## Ni-Ag compound Ni3Ag [I4/mmm, No. 139]
DFT-PBEsol results
mean atomic volume: 12 A^3/atom

## Cu2MoBr6 (copper molybdenum bromide) [R-3, No. 148]
r2SCAN+rVV10 results
net magnetization: 0.2 μB/atom